Computed values

M-phase (P21/c) ZrO2 (001) film with 6 layers of metal ions and vacuum on both sides, 2×1 cell, bare, doped with 1 N for O and 1 F for O per 54 Å² cell, dopants in the second cation layer
functional: one-shot HSE06 on r²SCAN+rVV10 orbitals and geometries
remark: not checked against measurements
N dopant solution energy vs. HF and NH3 taken in and H2O expelled: 1.668 eV per N